Computed values

* Ir [Fm-3m, no. 225], Rh in solid solution: PBEsol on r2SCAN geometries (remark: the same calculation in r2SCAN missed its lab check on differences between solutes) equilibrium activation energy of diffusion by vacancies, from its most stable site 4.61 eV
* Zr [P63/mmc, no. 194], Hf in solid solution: RPBE on r2SCAN geometries (remark: the same calculation in r2SCAN missed its lab check on differences between solutes) equilibrium activation energy of diffusion by vacancies, from its most stable site 2.89 eV
* Os [P63/mmc, no. 194], Rh in solid solution: optB86b-vdW on r2SCAN geometries (remark: the same calculation in r2SCAN missed its lab check on differences between solutes) equilibrium activation energy of diffusion by vacancies, from its most stable site 6.21 eV